Simulation summary

tetragonal Cu2SnTe4 (space group No. 121) by r2SCAN+rVV10 → main component Vzz of the EFG tensor at Te 33.6 ×10²¹ V/m², η of the EFG at Te 0.18
tetragonal RbTlCaI4 (space group No. 107) by r2SCAN+rVV10 → main component Vzz of the EFG tensor at Rb -2.25 ×10²¹ V/m², η of the EFG at Rb 0.00, abs(CQ) for Rb 7.26 MHz, Rb NQR frequency ν_NQR (highest line) 3.63 MHz, main component Vzz of the EFG tensor at Tl -13.8 ×10²¹ V/m², η of the EFG at Tl 0.00